Calculated properties

Calculations on Rb2P2SO5 (space group Imm2) with LDA yield a mean electron effective mass of 0.55 electron masses.
With r2SCAN, we obtain for Al₄Ga₃P₆As (space group R3m) a mean electron effective mass of 0.35 electron masses.
With LDA, we obtain for NbTl₂RbSe₄ (space group I4̄2m) a mean electron effective mass of 1.00 electron masses.
Calculations on CdSn2O2Br2 (space group C2/m) with rVV10 yield a mean electron effective mass of 0.43 electron masses.